* Ni2RhSb (P4/mmm): DFT-r2SCAN reflectivity at 450 nm 58 %, reflectivity at 550 nm 65 %, reflectivity at 633 nm 66 %, reflectivity at 650 nm 66 %
* YInGe2 (P4/mmm): DFT-r2SCAN mean Bader charge on yttrium atoms 1.59 e, mean Bader charge on indium atoms -0.02 e, mean Bader charge on germanium atoms -0.79 e
* Ni8Mg3Ca (R3m): DFT-r2SCAN modulus of rigidity 61.5 GPa, E-modulus 159 GPa, Poisson's coefficient ν 0.29, density 6.02 g cm⁻³, modulus of hydrostatic compression 125 GPa, universal elastic anisotropy index 0.18
* Ni2CdF6 (P4_2/mnm): r2SCAN+U shifted to the HSE06 gap direct-transition absorption onset at α = 1 × 10⁴ cm⁻¹ 6.32 eV, theoretical optical absorption onset relative to E_g 0.99 eV, direct-transition absorption onset at α = 10 × 10⁴ cm⁻¹ 6.49 eV, direct absorption coefficient at 589 nm 0.00 per μm, ideal solar conversion efficiency of a 0.5 micron thick PV cell without phonon-assisted absorption 0.0 %
* Al2Ga8Mg (P-1): DFT-r2SCAN ħω_p 8.26 eV, rms band velocity at the Fermi level 11.3 ×10⁵ m/s, bulk resistivity × electron mean free path 8.64 ×10⁻¹⁶ Ω m², ħω_p,min 7.69 eV, ħω_p (max) 8.87 eV, ρλ along the most favorable axis 7.80 ×10⁻¹⁶ Ω m²
* Sn2Y (Cmmm): DFT-r2SCAN unscreened plasma energy of the conduction electrons 4.55 eV, smallest eigenvalue of the unscreened plasma frequency tensor 3.94 eV, lowest plasmon energy 13.94 eV, −Re(ε)/Im(ε) at a wavelength of 633 nm 0.19, total solar absorptance of an opaque surface 38 %, fraction of daylight transmitted by a 10-nm-thick film 24 %
* Ba2MnTe3 (Cmcm): r2SCAN+rVV10 enthalpy of formation -1.56 eV/atom
* Al3Co4Ti (I4/mmm): DFT-r2SCAN Co–Al nearest-neighbor distance 2.47 angstrom, Ti–Co nearest-neighbor distance 2.50 angstrom
* Co2ScAs2 (P4/nmm): DFT-r2SCAN reflectivity at 450 nm 48 %, reflectivity at 550 nm 51 %, reflectivity at 633 nm 49 %, reflectivity at 650 nm 48 %
* PtZr2Mg (P4mm): DFT-r2SCAN ε_1 at 633 nm -4.5, imaginary part of the relative permittivity at 633 nm 24
* AuSr2Ba4 (C2/m): DFT-r2SCAN modulus of rigidity 5.5 GPa, E-modulus 14.0 GPa, Poisson's coefficient ν 0.28, density 3.86 g cm⁻³, modulus of hydrostatic compression 10.2 GPa, universal elastic anisotropy index 4.5
* MgHgS2O8 (C2/m): DFT-r2SCAN magnitude of e²qQ/h at the S site 2.97 MHz, maximum sulfur nuclear quadrupole resonance (NQR) frequency 1.50 MHz